Simulation summary

| Crystal | System | Method | Remark | ¹¹B Fermi contact term A<sub>iso</sub> [MHz] | Dipolar hyperfine coupling T of ¹¹B (A∥ = a<sub>iso</sub> + 2T) [MHz] |
|---|---|---|---|---|---|
| c-boron nitride | magnesium on the boron site paired with carbon on the boron site, charge -1, spin 1/2, about C1 symmetry, nucleus: B with 4 N at 1.56 to 1.57 Å, 2.35 Å from the atom with the most spin | r²SCAN on HSE06 geometries | this charge is never the stable one; in a test radical the isotropic part was over 25% off the all-electron value | 18.9 | 1.15 |